HSEsol run on Ca3AlN3 (space group #123) finished: C33 = 158.8 GPa, C44 = 25.24 GPa, isotropic Poisson ratio (VRH) = 0.298, longitudinal wave velocity of the polycrystalline aggregate = 6.949 km s⁻¹, shear sound speed (polycrystalline) = 3.725 km s⁻¹, θD^el = 492.7 K
DFT (PBEsol) run on Zr4AsC2S (space group P-6m2) finished: C33 = 314.3 GPa, C44 = 150.9 GPa, isotropic Poisson ratio (VRH) = 0.240, longitudinal wave velocity of the polycrystalline aggregate = 6.990 km s⁻¹, shear sound speed (polycrystalline) = 4.086 km s⁻¹, θD^el = 540.9 K
DFT (PBEsol) run on Nb4Cu3 (space group P6/mmm) finished: C33 = 375.9 GPa, C44 = 71.19 GPa, isotropic Poisson ratio (VRH) = 0.324, longitudinal wave velocity of the polycrystalline aggregate = 5.661 km s⁻¹, shear sound speed (polycrystalline) = 2.888 km s⁻¹, θD^el = 391.8 K
DFT (r2SCAN) run on YSbSe (space group I4/mmm) finished: C33 = 143.1 GPa, C44 = 30.94 GPa, isotropic Poisson ratio (VRH) = 0.271, longitudinal wave velocity of the polycrystalline aggregate = 4.483 km s⁻¹, shear sound speed (polycrystalline) = 2.512 km s⁻¹, θD^el = 282.8 K
DFT (r2SCAN) run on MgO (space group P63/m) finished: C33 = 182.2 GPa, C44 = 40.78 GPa, isotropic Poisson ratio (VRH) = 0.337, longitudinal wave velocity of the polycrystalline aggregate = 8.026 km s⁻¹, shear sound speed (polycrystalline) = 3.976 km s⁻¹, θD^el = 549.2 K; vs measured: MgO (Fm-3m): Poisson's ratio = 0.183 (300 K, isotropic average from single-crystal constants), Debye temperature = 950 K (from elastic constants, approximate value); MgO (periclase, Fm-3m): transverse speed of sound = 5.997 km/s (polycrystal, 298 K, ultrasonic interferometry); MgO (rock salt, Fm-3m): longitudinal speed of sound = 9.708 km/s (298 K, Hill average from single-crystal constants, ultrasonic pulse)
DFT-LDA run on AgBiOSe (space group P4/nmm) finished: C33 = 107.2 GPa, C44 = 37.20 GPa, isotropic Poisson ratio (VRH) = 0.309, longitudinal wave velocity of the polycrystalline aggregate = 3.876 km s⁻¹, shear sound speed (polycrystalline) = 2.038 km s⁻¹, θD^el = 257.4 K
rVV10 run on TiPtS3Se (space group #156) finished: C33 = 39.94 GPa, C44 = 15.22 GPa, isotropic Poisson ratio (VRH) = 0.256
DFT (PBEsol) run on NbTa2W3 (space group P-3m1) finished: C33 = 357.8 GPa, C44 = 87.53 GPa, free-carrier plasma energy averaged over all directions = 7.566 eV, Drude ħω_p (ab-plane component) = 7.648 eV, unscreened plasma frequency along c = 7.398 eV, product of resistivity and electron mean free path, averaged over directions = 6.931 10⁻¹⁶ Ω m²